Calculations on CrV2I6 in C2/m with r2SCAN+U+rVV10 yield a formation energy of -0.69 eV per atom.
With r2SCAN meta-GGA, we obtain for tetragonal NaCa2CmTe4 in I4/mmm, #139 a largest atomic moment of 6.84 μB, a magnetisation of 0.00 T and a lead of parallel spins over the best other order of -3 meV per magnetic atom.
Calculations on rhombohedral Ce2Mg14Hg3 in R-3m, #166 with DFT (PBE) yield a formation energy of -0.12 eV per atom.
With r2SCAN+rVV10, we obtain for tetragonal Ag2ZnGeTe4 in I-4, #82 a density of 5.98 g/cm³, an energy above competing phases of -1 meV/atom and a cohesive energy of 2.94 eV/atom.